First-principles data

| crystal | system | method | remark | result |
|---|---|---|---|---|
| an adlayer of atomic C on Si-terminated PtSi(011) (axes b < a < c) | 1.58 nm² cell | r²SCAN+rVV10//rev-vdW-DF2 | not checked against measurements | E_f per adsorbate at 0.6 nm⁻² (average, referenced to CH₄(g) and H₂(g)) 3.51 eV; E_f per adsorbate at 2.5 nm⁻² (average, referenced to CH₄(g) and H₂(g)) 3.20 eV; E_f per adsorbate at 5.1 nm⁻² (average, referenced to CH₄(g) and H₂(g)) 3.18 eV |
| nitrogen adatom layer on the aluminum-terminated (001) surface of θ-CuAl₂ | lateral cell area: 1.46 nm² | rev-vdW-DF2 | not checked against measurements; the surface itself rearranges | average formation energy per adsorbate at a coverage of 10.9 nm⁻², relative to gas-phase N₂ -1.78 eV; average formation energy per adsorbate at a coverage of 13.7 nm⁻², relative to gas-phase N₂ -1.53 eV |
| SiH overlayer on Ru(0001) | lateral cell area: 1.02 nm² | rev-vdW-DF2 | - | E_f per adsorbate at 14.7 nm⁻² (average, referenced to SiH₄(g) and H₂(g)) -1.18 eV; E_f per adsorbate at 15.7 nm⁻² (average, referenced to SiH₄(g) and H₂(g)) -1.04 eV |
| OH(ads) on RuSi(110) (CsCl structure type), mixed Ru–Si termination | lateral cell area: 0.97 nm² | rev-vdW-DF2 | not checked against measurements | E_f per adsorbate at 1.0 nm⁻² (average, referenced to H₂O(g) and H₂(g)) -0.40 eV; E_f per adsorbate at 4.1 nm⁻² (average, referenced to H₂O(g) and H₂(g)) -0.46 eV; E_f per adsorbate at 6.2 nm⁻² (average, referenced to H₂O(g) and H₂(g)) -0.47 eV; E_f per adsorbate at 8.2 nm⁻² (average, referenced to H₂O(g) and H₂(g)) -0.48 eV; E_f per adsorbate at 10.3 nm⁻² (average, referenced to H₂O(g) and H₂(g)) -0.43 eV |